Calculated properties

According to hybrid DFT (HSE06), monoclinic Ag3Au8 in C2/m has a DOS within ~0.4 eV of E_F of 0.233 states/eV per atom. According to HISS, trigonal Al3ZnMg3Ge2 in P31m has a DOS within ~0.4 eV of E_F of 0.218 states/eV per atom. According to DFT-PBEsol, Sc substituting for Zr in monoclinic Zr2Mg in C2/m (1 of 24 replaced) has a DOS within ~0.4 eV of E_F of 0.896 states/eV per atom. At the r2SCAN+SOC level, Au substituting for Pt in L12 SnPt3 (Au doping level: 3.7%) shows a DOS within ~0.4 eV of E_F of 0.278 states/eV per atom. At the DFT-PBEsol level, VNi6Si in P4/mmm (remark: doubtful: the average over energy may be far from the value at the Fermi level itself, and can even change the other way) shows a DOS within ~0.4 eV of E_F of 0.842 states/eV per atom. At the DFT-PBEsol level, hexagonal Ga3InZn2Mg12 in P-6 shows a DOS within ~0.4 eV of E_F of 0.388 states/eV per atom and an enthalpy of mixing ΔH_mix from the P-62m end members Mg6ZnGa2 and Mg6ZnIn2 of 1.137 meV per atom. According to DFT-PBEsol, neutral Zr on the Mo site in tetragonal In3MoZr4 in P4/mmm (supercell of 32 atoms) has a DOS within ~0.4 eV of E_F of 0.699 states/eV per atom. According to DFT-PBEsol, cubic IrHf3 in Pm-3n has a DOS within ~0.4 eV of E_F of 1.091 states/eV per atom. At the hybrid DFT (HSE06) level, Pt substituting for Ni in trigonal Ni2HfAs2 in P-3m1 (1 of 12 replaced) shows a DOS within ~0.4 eV of E_F of 0.374 states/eV per atom. At the HSEsol level, Zr substituting for Ti in orthorhombic CoTiAs in Pnma (1 of 8 replaced) shows a DOS within ~0.4 eV of E_F of 0.254 states/eV per atom. According to DFT-PBEsol, the neutral H interstitial in monoclinic NiFeHf6 in C2/m (supercell of 32 atoms) has a DOS within ~0.4 eV of E_F of 0.982 states/eV per atom. At the HISS level, Si substituting for C (next to 2 Mo, 1 Ti and 3 Zr) in triclinic MoTiZr2C4 in P-1 (1 of 16 replaced) shows a DOS within ~0.4 eV of E_F of 0.191 states/eV per atom. According to DFT-PBEsol, a neutral Mo vacancy in tetragonal MoW2Ge2Si4 in I4mm (supercell of 36 atoms) has a DOS within ~0.4 eV of E_F of 0.209 states/eV per atom. According to DFT (r2SCAN), Al substituting for Ga in La2Ga2Sn in P4/mbm (1 in 12) has a DOS within ~0.4 eV of E_F of 0.530 states/eV per atom. At the DFT-PBEsol level, Ni substituting for Co (next to 8 Co and 4 Pt) in tetragonal PdPt2Co5 in I4/mmm (1 of 20 replaced) shows a DOS within ~0.4 eV of E_F of 1.163 states/eV per atom, a spin polarization ratio near the Fermi energy of -60.10 %, a total magnetization of the cell of 39.37 μB and a maximum local spin moment of 1.840 μB. According to r2SCAN+SOC, 1T-PtSe2 in P-3m1 has a DOS within ~0.4 eV of E_F of 0.211 states/eV per atom. According to HLE17, Sn substituting for As in luzonite Cu3AsS4 (1 of 4 replaced) has a DOS within ~0.4 eV of E_F of 0.369 states/eV per atom. According to HISS, a neutral Pt vacancy (site 4 of 4) in tetragonal Zn2Pt9Hf in P4/mmm (supercell of 24 atoms) has a DOS within ~0.4 eV of E_F of 0.490 states/eV per atom. According to DFT (LDA), In substituting for Ga in orthorhombic AlGa2Ca5 in Fmmm (1 of 8 replaced) has a DOS within ~0.4 eV of E_F of 0.874 states/eV per atom. According to HSE12s, trigonal RhAg2Br6 in P-31m has a DOS within ~0.4 eV of E_F of 0.727 states/eV per atom. At the DFT-PBEsol level, a neutral N vacancy in Ti4AlAsN2 in P-6m2 (32-atom cell) shows a DOS within ~0.4 eV of E_F of 0.547 states/eV per atom. At the hybrid DFT (HSE06) level, CaMg6Zn6 in P6/mmm shows a DOS within ~0.4 eV of E_F of 0.268 states/eV per atom. According to hybrid DFT (HSE06), trigonal TaTiC2 in P-3m1 has a DOS within ~0.4 eV of E_F of 0.200 states/eV per atom. According to r2SCAN+SOC, Sb substituting for Ge (site 1 of 4) in trigonal Ge4Si5C3 in P3m1 (1 of 12 replaced) has a DOS within ~0.4 eV of E_F of 0.116 states/eV per atom.